Calculated properties

clean W(110) compared with amorphous SiO₂ with an OH density of 4.1 nm⁻², initial uptake of HfI4 after the inhibitor trimethoxy(propyl)silane (100 Pa; a full layer wherever it stays), p_precursor = 10 Pa / transition-state theory on r2SCAN+rVV10 (no better than guessing on published processes) (remark: this method missed its lab check on sticking probabilities; first steps on ideal surfaces, not a film's selectivity; one patch of a glass that a learned potential made; the limits are for a further step that takes 1 s or no time; the reference surface relaxed to a lower form; the slab has a lower form; this approach missed its lab check on selectivity) / lower bound on the orders of magnitude by which uptake is faster on W(110) than on SiO₂ at 150 °C: -4.2 / upper limit of log10(R_W(110)/R_SiO₂) for uptake at 150 °C: -0.3